Simulation summary

Within HISS, substitutional Al on an In site with added H near the amorphous HfO2/amorphous In3GaZn2O8 interface (1.5 Å into the a-In3GaZn2O8 from interface 1) (remark: one site in one model; a metastable level in HSE06; the same calculation in HSE06 missed its lab check) is found to have a (0/-1) charge transition level above the a-In3GaZn2O8 VBM of 1.64 eV.
Within TASK, In vacancy in the vicinity of the a-In3GaZn2O8/a-Al2O3 interface (2.3 Å into the a-In3GaZn2O8 from interface 1) (remark: one site in one model; a metastable level in HSE06; the glass itself may hold the carrier; includes a wider rearrangement of the stack; the same calculation in HSE06 missed its lab check) is found to have a (-1/-2) charge transition level above the a-In3GaZn2O8 VBM of 0.92 eV and a (-2/-3) charge transition level above the a-In3GaZn2O8 VBM of 0.82 eV.